compound & symmetry & system & method & remark & result \\
\hline
W$_{2}$C (tungsten carbide) & #162 & interstitial oxygen atom, lowest-energy site, O coordinated by 4 W and 3 C, relative to gas-phase O$_{2}$ & DFT-r2SCAN & not checked against measurements & solution energy (without zero-point energy) -0.50 eV; solution energy (with zero-point energy) -0.44 eV \\
Ta$_{4}$N$_{5}$ (tantalum nitride) & #87 & scandium substitutional on tantalum & optB86b-vdW on r2SCAN geometries & not checked against measurements & solution energy (against bulk Sc and bulk Ta) -1.78 eV \\
an extra Mg atom in amorphous Nb2O5 & - & charge +2, Fermi level at mid-gap, mean over cells' lowest sites & HSE06 on r2SCAN geometries & not checked against measurements; a learned potential made the glass; the glass settled further in some cells & solution energy (against a free Mg atom) -7.32 eV \\
NbB$_{2}$ (niobium boride) & #191 & zirconium substitutional on niobium & RPBE on r2SCAN geometries & not checked against measurements & solution energy (against bulk Zr and bulk Nb) -0.80 eV \\
IrSi & Pnma & Rh on Ir's site, rich limits set by the pure elements or spontaneous vacancies, ignoring other compounds & optB86b-vdW on r2SCAN geometries & not checked against measurements & solution energy (Ir-rich, Rh from bulk Rh) -0.32 eV; solution energy (Si-rich, Rh from bulk Rh) -1.62 eV \\
RhAl intermetallic & #221 & interstitial sulfur atom, lowest-energy site, S coordinated by 2 Al and 4 Rh, S from H$_{2}$S with H$_{2}$ as by-product & PBEsol on rescaled r2SCAN geometries & not checked against measurements; the small cell strains the interstitial, raising its energy & solution energy (without zero-point energy) 5.45 eV; solution energy (with zero-point energy from r2SCAN) 5.40 eV \\
an extra Zn atom in amorphous Y2O3 & - & charge +2, Fermi level at mid-gap, mean over cells' lowest sites & HSE06 on r2SCAN geometries & not checked against measurements; a learned potential made the glass; the glass settled further in some cells & solution energy (against a free Zn atom) -2.51 eV \\
IrO2 & P42/mnm & Bi on O's site, rich limits set by the pure elements or spontaneous vacancies, ignoring other compounds & PBEsol on r2SCAN geometries & not checked against measurements & solution energy (Ir-rich, Bi from bulk Bi) 7.45 eV; solution energy (O-rich, Bi from bulk Bi) 8.78 eV \\
NiSi$_{2}$ (nickel silicide) & #225 & sodium substitutional on nickel & optB86b-vdW on r2SCAN geometries & not checked against measurements & solution energy (against bulk Na and bulk Ni) 5.65 eV \\
TiB$_{2}$ (titanium boride) & #191 & interstitial nitrogen atom, energetically most favorable site, gaseous N$_{2}$ as the N reservoir & r2SCAN+rVV10 on rescaled r2SCAN geometries & not checked against measurements & solution energy (without zero-point energy) 4.57 eV; solution energy (with zero-point energy from r2SCAN) 4.63 eV \\
Pd$_{2}$Si (palladium silicide) & #189 & cobalt substitutional on silicon, most stable of the symmetry-inequivalent sites & optB86b-vdW on r2SCAN geometries & not checked against measurements & solution energy (against bulk Co and bulk Si) 2.62 eV \\
TaC (tantalum carbide) & #225 & osmium substitutional on tantalum & RPBE on r2SCAN geometries & not checked against measurements & solution energy (against bulk Os and bulk Ta) 3.82 eV \\
additional rhodium atom in an a-C:H matrix with 36 atomic percent hydrogen & - & q = -1 e, Fermi level in mid-gap, arithmetic mean over the global-minimum sites of the cells & DD-PBE0 on r2SCAN geometries & not checked against measurements; the glass is a bond-switching model; the glass settled further in some cells & solution energy (against a free Rh atom) -2.30 eV \\
excess Ru atom in non-crystalline MoN & - & atom relaxed after insertion at the largest voids, unweighted mean over sites & RPBE on r2SCAN geometries & not checked against measurements; a learned potential made the glass & solution energy (against bulk Ru) 1.15 eV \\
W & #223 & substitutional iron, most stable of the symmetry-inequivalent sites & optB86b-vdW on r2SCAN geometries & not checked against measurements & solution energy (against bulk Fe) 0.38 eV \\
HfB2 & P6/mmm & interstitial Rh & DFT-r2SCAN & not checked against measurements; may not be converged with the cell's size; it pushes an atom of B off its site & solution energy (against bulk Rh) 8.17 eV \\
NiSi (nickel silicide) & #62 & osmium substitutional on nickel & DFT-r2SCAN & not checked against measurements & solution energy (against bulk Os and bulk Ni) 0.33 eV \\
amorphous HfAl2O5 & - & one H2 molecule, at one cell's lowest site, centred 2.39 Å from the nearest atom of the undisturbed glass, closest contact H to O 2.16 Å & PBE0-D3(BJ) on r2SCAN+rVV10 geometries & not checked against measurements; a learned potential made the glass; for the intact gas, which may also react with the glass & solution energy (from the free gas, negative if bound) 0.08 eV \\
ZrSi$_{2}$ (zirconium silicide) & #63 & scandium substitutional on silicon, most stable of the symmetry-inequivalent sites & optB86b-vdW on r2SCAN geometries & not checked against measurements & solution energy (against bulk Sc and bulk Si) 0.71 eV \\
TiSi (titanium silicide) & #62 & calcium substitutional on silicon, element-rich limits at μ$_{i}$ = μ$_{i}$(pure element) or where a vacancy formation energy reaches zero, other compounds neglected & DFT-r2SCAN & not checked against measurements & solution energy (Ti-rich, Ca from bulk Ca) 3.50 eV; solution energy (Si-rich, Ca from bulk Ca) 5.11 eV \\
CoSi (cobalt silicide) & #198 & interstitial bromine atom, lowest-energy site, Br coordinated by 3 Co and 3 Si, host Co atoms pushed off their lattice sites, referenced to Br$_{2}$ gas & DFT-r2SCAN & not checked against measurements; the small cell strains the interstitial, raising its energy & solution energy (without zero-point energy) 11.12 eV; solution energy (with zero-point energy) 11.15 eV \\
WC & P-6m2 & Au on W's site, rich limits set by the pure elements or spontaneous vacancies, ignoring other compounds & PBEsol on r2SCAN geometries & not checked against measurements & solution energy (W-rich, Au from bulk Au) 5.42 eV; solution energy (C-rich, Au from bulk Au) 4.93 eV \\
interstitial metal atom, W, in a-SiN:H with hydrogen concentration of 20 at.% & - & q = +4 e, Fermi level in mid-gap, arithmetic mean over the global-minimum sites of the cells & DD-PBE0 on r2SCAN geometries & not checked against measurements; the glass is a bond-switching model; the guest binds to a flaw of the glass in some cells & solution energy (against a free W atom) 0.33 eV \\
Nb$_{2}$N (niobium nitride) & #162 & zinc substitutional on nitrogen, lowest-energy inequivalent site, rich limits bounded by the elemental phases or spontaneous vacancy formation, competing compounds not considered & DFT-r2SCAN & not checked against measurements & solution energy (Nb-rich, Zn from bulk Zn) 3.15 eV; solution energy (N-rich, Zn from bulk Zn) 6.30 eV \\
added Ni atom in borophosphosilicate glass, 3 B + 2 P per 14 Si & - & q = +2 e, Fermi level in mid-gap, arithmetic mean over the global-minimum sites of the cells & DD-PBE0 on r2SCAN geometries & not checked against measurements; the glass is a bond-switching model & solution energy (against a free Ni atom) -2.56 eV \\
ZrN (zirconium nitride) & #225 & iridium substitutional on nitrogen, element-rich limits at μ$_{i}$ = μ$_{i}$(pure element) or where a vacancy formation energy reaches zero, other compounds neglected & DFT-r2SCAN & not checked against measurements & solution energy (Zr-rich, Ir from bulk Ir) 2.73 eV; solution energy (N-rich, Ir from bulk Ir) 4.95 eV \\
V2AlC & P63/mmc & interstitial W & RPBE on r2SCAN geometries & not checked against measurements; it pushes an atom of Al off its site & solution energy (against bulk W) 4.51 eV \\
excess Mo atom in non-crystalline Ta$_{3}$N$_{5}$ & - & q = +5 e, Fermi level in mid-gap, arithmetic mean over the global-minimum sites of the cells & r2SCAN+rVV10 on r2SCAN geometries & not checked against measurements; a learned potential made the glass & solution energy (against bulk Mo) -2.65 eV; solution energy (against a free Mo atom) -8.63 eV \\
excess Bi atom in non-crystalline Ni$_{55}$W$_{45}$ & - & atom relaxed after insertion at the largest voids, unweighted mean over sites & PBEsol on r2SCAN geometries & not checked against measurements; a learned potential made the glass & solution energy (against bulk Bi) 2.03 eV \\
Ni$_{3}$Si (nickel silicide) & #221 & cadmium substitutional on nickel, element-rich limits at μ$_{i}$ = μ$_{i}$(pure element) or where a vacancy formation energy reaches zero, other compounds neglected & DFT-r2SCAN & not checked against measurements & solution energy (Ni-rich, Cd from bulk Cd) 2.17 eV; solution energy (Si-rich, Cd from bulk Cd) 1.59 eV \\
an extra Ir atom in amorphous silicon oxycarbide with 9% C and no H & - & charge +1, Fermi level at mid-gap, mean over cells' lowest sites & HSE06 on r2SCAN geometries & not checked against measurements; the glass is a bond-switching model & solution energy (against a free Ir atom) -2.95 eV \\
MoN (molybdenum nitride) & #62 & interstitial germanium atom & PBEsol on r2SCAN geometries & not checked against measurements; the perfect host can distort, which makes this less sure; it pushes an atom of N off its site & solution energy (against bulk Ge) 6.88 eV \\